- tetragonal MgPbO2 [P4mm]: LAK (remark: doubtful) mh* (harmonic average over directions) 1.013 m_e
- rhombohedral indium oxide [R-3m]: PBEsol (remark: doubtful) unit-cell edge length c 10.60 Å